compound & symmetry & functional & remark & formation energy [eV/atom] & measured \\
\hline
Zr5Pt & Cmmm & vdW-DF-cx & doubtful: it includes the strain energy of another functional's geometry & -0.34 & - \\
PdCuAsO & P4/nmm, tetragonal & DFT (PBEsol) & - & -0.32 & - \\
Ti$_{4}$Fe$_{2}$PdPtSb$_{4}$ & I$\bar{4}$, tetragonal & BEEF-vdW & doubtful: it includes the strain energy of another functional's geometry & -0.54 & - \\
SrNiTeO6 & P312 & DFT (PBEsol) & - & -1.54 & - \\
HfFeNi4 & R3m & PET-OMat-S (machine-learned potential) & - & -0.28 & - \\
Zn$_{2}$Ge$_{2}$Sb$_{3}$P & C2, monoclinic & PET-OMat-S (machine-learned potential) & - & -0.04 & - \\
InSbTe$_{3}$ & P2/m, monoclinic & rev-vdW-DF2 & - & -0.19 & - \\
V$_{2}$Pt$_{3}$S$_{3}$Se$_{7}$ & Cm, monoclinic & rVV10 & - & -0.48 & - \\
Y4Ag2ZnAl & R-3m & HSE06 hybrid DFT & doubtful: it includes the strain energy of another functional's geometry & -0.40 & - \\
LaOBr & P4/nmm, tetragonal & DFT (PBEsol) & - & -3.13 & - \\
CsBF4 & Pnma & r2SCAN meta-GGA & - & -3.26 & formation enthalpy = -1887.8 kJ/mol (298 K) \\
NiWO4 & P2/c & SCAN+rVV10 & not the ground state; doubtful: it includes the strain energy of another functional's geometry & -2.07 & formation enthalpy = -1128 kJ/mol (298 K) \\
Zr$_{4}$AlC$_{2}$Sb & P$\bar{6}$m2, hexagonal & r2SCAN meta-GGA & - & -0.85 & - \\
Sc$_{2}$InGaO$_{6}$ & R$\bar{3}$, rhombohedral & AM05 & - & -2.55 & - \\
Nb3MoIr6Co6 & Imm2 & PET-OMat-S (machine-learned potential) & - & -0.33 & - \\
Hf$_{4}$Se$_{7}$S & Pm, monoclinic & r2SCAN+D3(BJ) & - & -1.59 & - \\
Na2Li2ZrSO3 & Cm & MACE-MPA-0+D3(BJ) (machine-learned potential) & - & -2.20 & - \\
Au$_{3}$Ge$_{2}$ & P$\bar{1}$, triclinic & HSE06 hybrid DFT & doubtful: it includes the strain energy of another functional's geometry & 0.13 & - \\
NiPtSi$_{2}$ & Pmn2$_{1}$, orthorhombic & r2SCAN meta-GGA & - & -0.57 & - \\
Au$_{2}$SiTe$_{4}$ & I$\bar{4}$2m, tetragonal & PET-OMat-S (machine-learned potential) & - & -0.03 & - \\
Te$_{4}$O$_{9}$ & R$\bar{3}$, rhombohedral & rVV10 & - & -1.06 & - \\
Ca$_{3}$Ga$_{4}$Al$_{2}$ & C2/m, monoclinic & PBEsol+D3(BJ) & doubtful: it includes the strain energy of another functional's geometry & -0.46 & - \\
InAl$_{2}$Ga$_{3}$Se$_{5}$S & Cm, monoclinic & PET-OMAD-S+D3(BJ) (machine-learned potential) & - & -0.57 & - \\
LaP$_{2}$ & Cc, monoclinic & DFT (PBEsol) & - & -1.14 & - \\